PBE gives the (100) W₃VGe₂Si₆ surface (space group C2/m) (11.8 Å thick film) (remark: doubtful: it includes the strain energy of another functional's geometry) a surface energy γ of 2.06 J/m^2. LDA gives the (11-20) AlGaSb₂ surface (space group R3m) (4.4 Å thick film) a surface energy γ of 0.58 J/m^2. LDA predicts that the (100) Pd₄Co₃ surface (space group C2/m) (10.5 Å thick film) has a surface energy γ of 2.18 J/m^2. SevenNet-l3i5 (machine-learned potential) predicts that the (001) hafnium titanate surface (space group P2₁) (15.1 Å thick film) has a surface energy γ of 2.12 J/m^2.